DFT results

HSE predicts that a Si atom (bonded to 3 O at 1.60 to 1.66 Å and 1 C at 2.03 Å; 1.2 Å from the defect's centre; 1.1 Å into the amorphous SiO2 from the interface at the C face (000-1) of 4H-SiC) at an O vacancy (charge 0; 0.7 Å into the amorphous SiO2 from the interface at the C face (000-1) of 4H-SiC) in a stack of SiO2 on the polar faces of 4H-SiC (remark: one small model of the interface) has a ground-state Si partial charge from intrinsic atomic orbitals of 1.62 e.
r²SCAN+rVV10 gives an isolated Si atom adsorbed on the basal plane of single-layer 1T-ZrS₂ (remark: this method missed its lab check on barriers; may depend on the cell and k-mesh) a hopping barrier along the easiest diffusion direction of 0.565 eV.
r²SCAN gives the silicon–magnesium complex (SiGa–MgGa) in zinc-blende GaAs in F4̄3m (charge 0, Cs symmetry, local vibrational mode: the 2nd highest of 6) an ω_harm of 374 1/cm, a vibrational wavenumber in the harmonic approximation using a cell with 64 sites and a single k point of 372 1/cm and an ω_harm (defect ²⁸Si → ³⁰Si) of 364 1/cm.
r²SCAN+rVV10 gives the reaction O-GeI3* + H → O-GeI2* + HI (ligand's removal by a hydrogen atom; following O-H* + GeI4 → O-GeI3* + HI; the grafted Ge is bonded to one O of the surface) on OH-terminated α-cristobalite SiO₂(101) with 4.9 OH nm⁻² as single silanols (1.63 nm² surface cell) (remark: not checked against measurements; no saddle was found) an activation energy measured from the first image of the path of 0.00 eV and a maximum rise in energy from any state to a later one on the full reaction and desorption profile of 0.36 eV.
RPBE//r²SCAN+rVV10 predicts that the etch step (*N)3Si(OH) + H2O(g) + H2O(g) → (*N)2Si(OH)2 + *NH + H2O(g) (H2O breaking the Si-N back bond, with a second H2O as the proton's relay) on amorphous Si3N4 with 4.3 NH2 and 4.3 NH per nm² (at the Si that starts bonded to O at 1.65, N at 1.73, N at 1.78 and N at 1.79 Å, whose 1.78 Å bond breaks, 1.16 nm² cell) (remark: not checked against measurements; a better way to the gas may need less; its edge-sharing tetrahedra may be unusually reactive; one patch of a glass that a learned potential made; one site of one small amorphous model; the surface is metastable, as it has a lower form) has a desorption energy of the gas-phase product of 0.20 eV.
GGA-PBEsol gives the band of the antisymmetric deformation of SiH3 bonded to Si (4 modes per cell) at the reacting site after the step Si2H6(g) → SiH3* + SiH3* (at two neighbouring top atoms (bare Si and bare Si)) on otherwise H-saturated Si(111) surface (1.2 nm² supercell) (remark: not checked against measurements; the product may have lower forms) an infrared band strength per cell for out-of-plane polarisation of 0.3 km/mol.
LC-ωPBE predicts that a Si dangling bond (backed by three O) near the interface of SiO2 on Si(001) (model 3) (3.6 Å into the amorphous SiO2 from interface 2, total charge 0, reaction: Si• + H2S → Si-SH + H) (remark: one path at one site in one model; not checked against measurements) has a ΔE‡ (forward) of 0.27 eV, a reverse reaction barrier of 0.25 eV and an energy change of the reaction (products minus reactants) of 0.02 eV.
r²SCAN gives the aluminum–aluminum complex (AlLa–AlLa) in A-type La₂O₃ (charge 0, Ci but nearly C2h symmetry, local vibrational mode: the highest of 7) a tilt of the oscillation direction away from the c-axis for the other Al atom of the defect complex of 89 deg.
ωB97M-V/SMD//B3LYP-D4 with no outer waters predicts that [Fe(C₁₀H₁₂N₂O₈)(OH)]²⁻(aq) (distorted pentagonal bipyramidal, sextet, ligand bound by 2 amine N and 4 carboxyl O; ligand, in any protonation state: ethylenediaminetetraacetate) has a q_IAO(Fe) of 1.83 e, an intrinsic atomic orbital charge on the ethylenediaminetetraacetate ligand of -3.13 e, a q_IAO(OH ligand) of -0.70 e, an intrinsic atomic orbital (IAO) charge of the most positive hydrogen of 0.368 e and a net spin population (α − β) on Fe of 4.27.
rev-vdW-DF2 gives H₂O on Ir(111) with 7.8 preadsorbed CO per nm² (1.03 nm² surface supercell) (remark: this method missed its lab check on clean surfaces; it binds differently on the clean surface) a ΔE_ads relative to the clean surface (positive = weaker adsorption) of 0.24 eV.
r²SCAN+rVV10 gives the reaction SiH2Cl2(g) + NH2* → NH(SiH2Cl)* + HCl(g) (exchange with a surface group; the two bonds swap partners) at a surface Ga atom on otherwise clean (101̄0)-oriented GaN surface (H* on an N next to the site, 1.32 nm² cell) a length of the newly formed Si-N bond in the product of 1.67 Å.
r²SCAN+rVV10 predicts that isolated Cs atom on defective free-standing ML InSe (one V_Se, upper face) (remark: this method missed its lab check; may not be converged) has a ΔETS for atom permeation, referenced to the gas-phase atom of 0.96 eV, an energy of the penetration transition state referenced to bulk Cs of 1.74 eV and an energy of the penetration transition state referenced to the adatom on the pristine sheet of 2.84 eV.
LAK with a full core hole on r²SCAN geometries gives an O atom (neighbours Ga at 1.80 Å (which has 4 O), Ga at 1.87 Å (4 O), Ga at 2.17 Å (5 O)) in a-Ga-Zn-O (cation ratio Ga:Zn = 5:1) (undefected host, quenched structure no. 5, broadening width 1 eV, energies corrected to reproduce the experimental peak in ZnO) (remark: such values missed their lab check; a learned potential made the glass) a photon energy at which the O K-edge absorption cross section first reaches 0.25 Mb of 532.22 eV, an absorption-weighted mean photon energy ⟨E⟩ at the O K edge from 528 to 548 eV of 538.83 eV, an O K-edge XANES peak energy (peak 1 of 4) of 534.5 eV, an O K-edge photoabsorption peak location (no. 2 of 4) of 537.2 eV, an O K-edge XAS peak energy E_peak (3rd of 4) of 538.8 eV and a X-ray absorption peak energy Ep (O K edge, 4th of 4 peaks) of 545.6 eV.
DD-r²SCAN predicts that the hydrogen–oxygen complex (Hᵢ–O_C) in 4H-SiC in P6₃mc (C site with quasi-cubic stacking, spin magnetic moments of 1 μB in the 0 charge state and 0 μB in the -1 charge state, with the 0 state in a metastable atomic configuration) (remark: such values missed their lab check) has a Franck–Condon energy EFC in final charge state 0, from the ground-state geometry of initial charge state -1 of 1.58 eV.
r²SCAN+rVV10 predicts that the reaction HfH2* + 2 F* → Hf vacancy + HfH2F2(g) at a top Hf atom (originally bonded to 6 F) on HfF4(-111) (1.78 nm² cell) (remark: not checked against measurements) has a ΔE_des of the etch product of 3.18 eV.
LAK on r²SCAN geometries predicts that an H atom (neighbours Ga at 1.66 Å (which has 3 O), Ga at 1.78 Å (4 O); nearest O at 2.60 and 2.62 Å) at an O vacancy holding one H (charge +1; as H on metal; the missing O was bonded to 3 Ga; nearest metals Ga at 1.7 Å, Ga at 2.1 Å, Ga at 2.2 Å, Ga at 3.4 Å and Ga at 3.6 Å) in a-In-Ga-O (cation ratio In:Ga = 1:5) (remark: such values missed their lab check, which had only other elements; a learned potential made the glass; the structure isn't a minimum in HSE06) has a C_Q (e²qQ/h) of ²H of 0.080 MHz and an electric field gradient asymmetry parameter of 0.26.
ωB97X-D3(BJ) gives the gas-phase abstraction TiCpCl3 + GeH3 → TiCpCl2 + GeH3Cl a ΔS‡ (298 K, 1 bar, doublet path, vs. separated reactants) of -156.3 J/(mol K) and a vibrational zero-point component of Δ‡H on the doublet PES referenced to the separated reactants of 2.4 kJ/mol.
r²SCAN predicts that an In atom (bonded to 5 O at 2.08 to 2.31 Å) in amorphous multicomponent oxide with In, Ga and Zn cations in a mole ratio of 3:2:1 (defect-free quenched configuration #7) (remark: such values missed their lab check, which had only other elements; a learned potential made the glass; the sign means little, as η is near 1) has a ¹¹⁵In quadrupolar coupling constant C_Q of 254 MHz and an electric field gradient asymmetry parameter of 0.94.
rev-vdW-DF2 predicts that dissociation of adsorbed CH₃CHCH₂ into CH₂CHCH₂* and H* on Ni-terminated δ-Ni₂Si(100) (lattice parameters b < a < c) bearing 13.4 Si atoms per nm² (1.05 nm² surface supercell) (remark: not checked against measurements; the surface itself rearranges) has a ΔrE for separately adsorbed species of -0.05 eV.
r²SCAN+rVV10 gives the etch step (*Ge)2GeH2 + H(g) → (*Ge)GeH3 + *Ge• (H• breaking the Ge-Ge back bond; once the site has reacted with 1 H2) on Ge(111):H (1 H per top Ge) (1.25 nm² supercell) (remark: includes the relief of any strain from the step before) a shift in the cell's outward dipole moment in the adsorbed-product state, referenced to the surface before the step of -0.01 e Å.
HSE gives H interstitial close to the Si(001)/Al₂O₃ interface (7.9 Å from interface 2 into the Si, lower (001) Si face in contact with Al₂O₃, 2×Si bonds for Q = +1, 1×Si bonds for Q = -1) (remark: one site in one model; a metastable level; its depth differs with its charge; this method missed its lab check) a trap energy ET − EV for the +1/0 transition, referenced to the Si valence band of 0.87 eV, a separation of the Si conduction-band bottom from the +1/0 charge-state transition level, E_CBM − ε of 0.26 eV, a thermodynamic charge-state transition energy (+1/0) measured from the valence band top of amorphous Al₂O₃ of 4.27 eV and an energy from the +1/0 transition level up to the amorphous Al₂O₃ CBM of 1.17 eV.
r²SCAN ΔSCF gives the fluorine–aluminum complex (FO–AlSi) in zircon-type HfSiO₄ (charge 0, atom: Al with 3 O at 1.70 Å and 1 F at 1.76 Å, part of the defect) (remark: such values missed their lab check, which had only other elements) an Al 2p XPS chemical shift vs. Al on the Si site (q = -1) of 1.20 eV, an initial-state term of ΔEB(Al 2p) (reference: Al on the Si site, defect charge -1) of 1.09 eV and a final-state component of the Al 2p CLS (vs. Al_Si with q = -1) of 0.11 eV.
r²SCAN gives diffusion of F along the (202̄1)[12̄10] symmetric tilt GB in hcp Ru (remark: this method missed its lab check) a vacancy-mediated migration barrier of substitutional F on Ru sites along [12̄10], as an F–vacancy pair of 1.59 eV, a vacancy-mediated migration barrier of substitutional F on Ru sites along [101̄4̄], as an F–vacancy pair of 3.61 eV, an interstitial F Em ∥ [12̄10] of 0.68 eV and an interstitial F Em ∥ [101̄4̄] of 2.31 eV.
r²SCAN with half a core hole predicts that an O atom (of a hydroxyl; neighbours In at 2.11 Å (which has 6 O), In at 2.20 Å (6 O), In at 2.33 Å (6 O); H at 0.974 Å; 0.97 Å from the defect) at interstitial H (charge +1; as a hydroxyl; nearest metals In at 2.5 Å, In at 2.6 Å, In at 2.6 Å, In at 3.0 Å and In at 3.4 Å) in In₂O₃ (amorphous) (spectrum broadened by 1 eV, photon energies calibrated using the experimental ZnO peak) (remark: not checked against measurements; a learned potential made the glass) has an oxygen K-edge photoabsorption cross section at peak 1 of 2 of 1.60 Mb and an O K-edge absorption cross section at the 2nd of 2 peaks of 1.08 Mb.
r²SCAN molecular dynamics gives the recoil ejection of Cl from the surface of initially clean W(110) surface with Cl at a coverage of 14.2 × 10¹⁴ cm⁻² (4.749 eV Cl recoil perpendicular to and away from the surface, outermost site, 1 Cl–W surface bond, cell area 0.85 nm², 0 K, one run) a spin moment inside the atomic spheres of the chlorine at 10.28 fs of 0.01 Bohr magnetons, a spin moment inside the atomic spheres of the chlorine at 22.55 fs of 0.07 Bohr magnetons, a spin moment inside the atomic spheres of the chlorine at 37.29 fs of 0.21 Bohr magnetons, a spin moment inside the atomic spheres of the chlorine at 55.07 fs of 0.32 Bohr magnetons, a spin moment inside the atomic spheres of the chlorine at 75.74 fs of 0.41 Bohr magnetons and a spin moment inside the atomic spheres of the chlorine at 102.5 fs of 0.46 Bohr magnetons.
ωB97M-V/C-PCM//B3LYP-D4 predicts that the aqueous cleavage of the Ge-Si bond of GeH2(OH)-SiH3 (a cluster model of SiGe) by water (helped by NH3) (3 further explicit waters, etchant at 1 mol/L, direct path with no adduct) (remark: this method missed its lab check; the change with temperature is unreliable; ωB97M-V's barriers for Ge and SiGe are far above those from measured etch rates) has a base-10 logarithm of the per-bond Eyring rate in s⁻¹ at 80 °C and an etchant concentration of 1 mol L⁻¹ of -7.4.
HSE gives an H-occupied O vacancy in amorphous Sn-Zn oxide with Sn:Zn = 1:2 (remark: a learned potential made the glass; not checked against measurements) a σ over sites of the H insertion energy per atom, from H₂ gas into the vacancy, empty charge state 0, filled charge state +1, EF = CBM of 0.28 eV and a σ over sites of the H insertion energy per atom, from H₂ gas into the vacancy, empty charge state +2, filled charge state +1, EF = CBM of 0.44 eV.
harmonic transition-state theory on optB88-vdW//rev-vdW-DF2 gives CN* → C* + N* on C-precovered Mo(321) (9.0 C atoms/nm²) (1.11 nm² surface supercell) (remark: the same calculation in rev-vdW-DF2 missed its lab check on clean surfaces' barriers; the surface itself rearranges; the search may have missed a lower arrangement of the layer; may include a further rebuilding of the surface) a log10 k_fwd (s⁻¹) at 200 °C of -2.4, a log10 k_fwd (s⁻¹) at 300 °C of 0.3, a log10 k_fwd (s⁻¹) at 400 °C of 2.2 and a common logarithm of the rate constant of the back reaction in s⁻¹ per site, at 300 °C and unit coverages of -4.2.
r²SCAN on HSE06 geometries predicts that the vacancy–nitrogen complex (VIn–NO) in InGaZnO₄ in P2/m (Ga and Zn ordered in rows, charge -1, spin 1/2, on the In site with 6 O at a mean 2.19 Å and the O site with 1 Ga and 3 In at a mean 2.15 Å, about C1 symmetry, nucleus: In with 5 O at 2.10 to 2.27 Å and 1 N at 2.23 Å, 2.23 Å from the atom with the most spin) (remark: this charge is never the stable one) has an indium-115 quadrupole coupling constant eQV_zz/h of -84.1 MHz and a Voronoi spin population of the atom of -0.003 electrons.
r²SCAN ΔSCF predicts that a hydroxyl's O at interstitial H (charge +1) in a-Ga-Zn-O (cation ratio Ga:Zn = 1:2) (remark: a learned potential made the glass; without the cell's charged background, about 0.2 eV higher per unit of positive charge; most sites include a lasting rearrangement of the glass) has an avg. ΔBE(O 1s) (9 sites bonded to 3 Zn, vs. mean O BE of the defect-free film) of 1.45 eV.
r²SCAN on r²SCAN+rVV10 geometries predicts that a surface Co atom (bonded to 9 Co, and to N and C of the adsorbate; 0.2 Å above the adsorbate-free surface's top heavy atom) beside the adsorbed product of the step NMe2* → MeN=CH2* + H* (earlier: NMe2 is adsorbed alone) on Co(0001) (clean surface) (coverage = 1.19/nm2) (remark: the product may have lower forms) has an atoms-in-molecules (AIM) charge on Co in the ground state of 0.14 e, a net Bader charge of the core-ionized cobalt atom, core-hole charge included of 0.05 e, a ground-state spin moment localized on Co of 1.47 Bohr magnetons and a Co atomic spin moment (core-hole state) of 0.32 Bohr magnetons.
PBEsol + Kubo-Greenwood predicts that random substitution of aluminum by niobium in RuAl in Pm3̄m (12% of Al sites, equivalent to 6.1 per 100 total lattice sites, no thermal vibrations, isotropic average) has a ρ_res of 28.0 μΩ cm and a ratio of residual resistivity ρ0 to defect content of 4.6 μΩ cm per % of sites.